Calculations on a Si3H8 adsorbate on Si-terminated TaSi2(10-12) bearing 6.5 I atoms nm⁻² (1.53 nm² cell) with optB88-vdW//rev-vdW-DF2 (remark: the search may have missed a lower arrangement of the layer; a rough estimate, and no saddle) yield an energy to press the molecule through the layer, relative to the gas of 1.39 eV.
With RPBE//rev-vdW-DF2, we obtain for SiH4(ads) on Cl-precovered Mo(110) with an Cl areal density of 8.9 × 10^14 cm⁻² (1.12 nm² cell) (remark: a rough estimate, and no saddle) an energy to press the molecule through the layer, relative to the gas of 1.87 eV.
With rev-vdW-DF2, we obtain for SiH4 adsorbed on the Ir(111) surface with 3.1 preadsorbed acetylacetonate ligands per nm² (1.61 nm² cell, acac: acetylacetonate) (remark: the layer has a lower arrangement that the search missed; the search may have missed a lower arrangement of the layer; a rough estimate, and no saddle) an energy to press the molecule through the layer, relative to the gas of 0.22 eV.
With r2SCAN+rVV10//rev-vdW-DF2, we obtain for Ni(dmap)2 adsorbed on Ni-terminated δ-Ni2Si(100) (axes b < a < c) precovered with 5.1 I per nm² (1.57 nm² cell, dmap: 1-dimethylamino-2-propoxide) (remark: a rough estimate, and no saddle) an energy to press the molecule through the layer, relative to the gas of 0.26 eV.
Calculations on Ru(tmm)(CO)3 adsorbed on Ru(0001) precovered with 3.1 tmm per nm² (1.59 nm² cell, tmm: trimethylenemethane) with RPBE//rev-vdW-DF2 (remark: a rough estimate, and no saddle; the path's top lies elsewhere) yield an energy to press the molecule through the layer, relative to the gas of 3.63 eV.
With RPBE//rev-vdW-DF2, we obtain for C2H5-precovered (6.2 nm⁻²), Al-terminated θ-CuAl2(001) with adsorbed Al(C2H5)3 (1.46 nm² cell) (remark: a rough estimate, and no saddle; the path's top lies elsewhere) an energy to press the molecule through the layer, relative to the gas of 3.51 eV.
With rev-vdW-DF2, we obtain for Al(CH3)3 on Al/Ni-terminated NiAl(110) with preadsorbed Cp (3.7 nm⁻²) (1.64 nm² cell) (remark: a rough estimate, and no saddle) an energy to press the molecule through the layer, relative to the gas of 0.31 eV.
With rev-vdW-DF2, we obtain for SiH4 adsorbed on the Si-terminated (111) face of C54-type TiSi2 after preadsorption of 10.3 Cl atoms per nm² (1.36 nm² cell) (remark: the layer has a lower arrangement that the search missed; may include a further rebuilding of the surface; a rough estimate, and no saddle; the path's top lies elsewhere) an energy to press the molecule through the layer, relative to the gas of 0.43 eV.
With r2SCAN+rVV10//rev-vdW-DF2, we obtain for Ta(CH3O)5* on Al-terminated Al3Ta(110) precovered by CH3* at 7.5 nm⁻² (1.86 nm² cell) (remark: a rough estimate, and no saddle; the path's top lies elsewhere) an energy to press the molecule through the layer, relative to the gas of 0.30 eV.
With r2SCAN+rVV10//rev-vdW-DF2, we obtain for SiH4 adsorbed on Co/Si-terminated CoSi(100) precovered with 8.5 Cl per nm² (1.17 nm² cell) (remark: the slab's lower magnetic state isn't used; a rough estimate, and no saddle) an energy to press the molecule through the layer, relative to the gas of 0.23 eV.